Computed values

Ga2AlAs2Sb (I-4m2)
functional: PBEsol+D3(BJ)
calculated band gap: 0.43 eV

hcp nickel (P63/mmc, hexagonal)
functional: PBEsol
remark: doubtful
mean Fermi velocity: 2.020 10⁵ m/s
Poisson's ratio (Hill average): 0.326
longitudinal speed of sound in a polycrystal: 6.119 km/s
experiment: Ni (Fm-3m): longitudinal speed of sound 5600 m/s (298 K); Ni (phase not stated): Poisson's ratio 0.31 (polycrystal, 298 K, wrought, value given for metal and its alloys)

ordered Al0.25Ga0.75BNP (P-6m2, hexagonal), +3% biaxial strain parallel to (0001), zero out-of-plane strain
functional: PBE+D3(BJ)
energy relative to the unstrained cell: 43.48 meV/atom
mean in-plane stress, positive in tension: 14.79 GPa

PbSb2Te4, sheet
functional: PBEsol
mean distance to the nearest neighbour: 3.056 Å
height between the outermost atoms: 11.12 Å
lattice constant a: 4.308 Å
mean distance from the Sb site to its 6 nearest neighbours: 3.062 Å

La2NiCuSb4 (P-4m2)
functional: PBEsol
volume: 23.8 Å³/atom

NbSiO4 (P2, monoclinic)
functional: PBEsol
mean distance from the Nb site to its 4 nearest neighbours: 1.894 Å

ZrSnGe4Si2O16 (Cm), -1.6% uniaxial strain along [001]
functional: SevenNet-0 (machine-learned potential)
volume: 10.0 Å³/atom

Ca2TiGeO6 (P4/mmm, tetragonal)
functional: PBE
hole mass (harmonic mean over directions): 1.124 m_e